Relaxed structures from a DFT study of a free-standing 1.17 nm thick (001) film of TaAs (I41md); 8 atomic layers, unlike faces with the top one Ta-terminated, with 8.4 F atoms/nm² adsorbed in an ordered layer on the top face

They can include metastable forms, forms that only their symmetry keeps from distorting, and reference structures, such as a clean host or a free molecule. Many lattices were held, and may come from another functional.

A film (4 As, 1 F and 4 Ta atoms), relaxed in PBEsol:
9
Lattice="3.4446 0 0 0 3.4446 0 0 0 24.8" pbc="T T F"
As 0.074 1.727 7.389
Ta 1.797 0.005 8.407
As 0.075 0.006 10.355
Ta 1.797 1.729 11.329
As 1.802 0.006 13.273
Ta 0.081 1.729 14.241
As 1.804 1.73 16.176
Ta 0.082 0.008 17.157
F 0.086 1.73 18.527

A film (4 As, 1 F and 4 Ta atoms), relaxed in PBEsol:
9
Lattice="3.4446 0 0 0 3.4446 0 0 0 24.8" pbc="T T F"
As 0.124 1.793 7.43
Ta 1.846 0.07 8.444
As 0.125 0.07 10.391
Ta 1.848 1.793 11.361
As 1.854 0.071 13.311
Ta 0.133 1.793 14.265
As 1.858 1.792 16.228
Ta 0.141 0.07 17.142
F 0.243 0.071 19.01

A film (4 As, 1 F and 4 Ta atoms), relaxed in PBEsol:
9
Lattice="3.4446 0 0 0 3.4446 0 0 0 24.8" pbc="T T F"
As 0.14 1.861 7.389
Ta 1.862 0.139 8.403
As 0.14 0.139 10.349
Ta 1.862 1.861 11.318
As 1.862 0.139 13.268
Ta 0.14 1.861 14.222
As 1.862 1.861 16.185
Ta 0.14 0.139 17.1
F 0.14 0.139 18.969

A film (4 As, 1 F and 4 Ta atoms), relaxed in r2SCAN:
9
Lattice="3.4446 0 0 0 3.4446 0 0 0 24.8" pbc="T T F"
As 0.14 1.861 7.296
Ta 1.862 0.139 8.345
As 0.14 0.139 10.309
Ta 1.862 1.861 11.304
As 1.862 0.139 13.274
Ta 0.14 1.861 14.253
As 1.862 1.861 16.239
Ta 0.14 0.139 17.156
F 0.14 0.139 19.027

A film (4 As, 1 F and 4 Ta atoms), relaxed in PBEsol:
9
Lattice="3.4446 0 0 0 3.4446 0 0 0 24.8" pbc="T T F"
As 0.014 1.916 7.428
Ta 1.736 0.193 8.443
As 0.014 0.193 10.388
Ta 1.736 1.916 11.356
As 1.736 0.193 13.299
Ta 0.014 1.916 14.265
As 1.736 1.916 16.196
Ta 0.014 0.193 17.166
F 1.736 0.193 18.561

A film (4 As, 1 F and 4 Ta atoms), relaxed in r2SCAN:
9
Lattice="3.4446 0 0 0 3.4446 0 0 0 24.8" pbc="T T F"
As 0.014 1.916 7.332
Ta 1.736 0.193 8.383
As 0.014 0.193 10.345
Ta 1.736 1.916 11.34
As 1.736 0.193 13.303
Ta 0.014 1.916 14.299
As 1.736 1.916 16.24
Ta 0.014 0.193 17.228
F 1.736 0.193 18.633
